DFT results

Formula & Symmetry & Case & Theory & Result \\
\hline
ScPdSn$_2$ & P4/nmm & - & DFT (PBEsol) & density of states N(E) averaged over approximately E$_F$ ± 0.2 eV 0.555 states/eV per atom \\
ZrTa$_4$Mo & Amm2 & - & r2SCAN meta-GGA & V/N 18.3 Å³/atom \\
Pb$_5$CdSe$_3$Te$_3$ & P3m1 & - & B3LYP & theoretical direct gap E$_g$,dir 1.447 eV \\
MgPd3 & Pmmn & at 6 GPa & DFT (PBEsol) & density of states N(E) averaged over approximately E$_F$ ± 0.2 eV 0.746 states/eV per atom \\
Ga3AlAsSb3 & R3m & - & SevenNet-l3i5 (machine-learned potential) & G$_H$ 19.22 GPa; Young's modulus E in the Hill approximation 49.38 GPa; C$_{11}$ 64.08 GPa; C$_{12}$ 24.49 GPa; C$_{13}$ 23.35 GPa; C$_{33}$ 73.89 GPa \\
AuInGeS4 & I-4 & on the lattice of AgInGeS4 & DFT (PBEsol) & theoretical direct gap E$_g$,dir 0.963 eV \\
InZrN2 & P4/mmm & - & r2SCAN meta-GGA & compression modulus 199 GPa \\
Sn$_4$GePb$_3$ & P3m1 & - & r2SCAN meta-GGA & V/N 36.0 Å³/atom \\